compound; case; method; remark; vertical ionization energy [eV]; adiabatic ionization energy [eV]; vertical electron affinity [eV]; adiabatic electron affinity [eV]; anion vertical detachment energy [eV]
gaseous Rh(hfac)(CO); name: carbonyl(hexafluoroacetylacetonato)rhodium; ωB97M-V//ωB97X-D3(BJ); not checked against measurements; 8.61; 8.37; 1.74; 2.26; 2.85